Simulation summary

[ωB97X-D3(BJ)] gaseous SeH(NEt2)⁺, doublet, cation of: (diethylamido)hydridoselenium (remark: the ion is at best metastable): Hirshfeld charge on Se = 0.38 e, Hirshfeld charge on the terminal H atom bonded to the central Se = 0.10 e, Hirshfeld fragment charge q(NEt2) = 0.53 e, Hirshfeld spin population on the Se atom = 0.37, Hirshfeld atomic spin population of the lone hydrogen atom on the central selenium = 0.01, sum of Hirshfeld atomic spin populations over the diethylamido ligand = 0.62